{"compound": "ZrTi2Ni2Si3", "space_group": "Pm", "method": "DFT-PBEsol", "average of the 13 shortest interatomic distances from the Zr site [Å]": 2.893}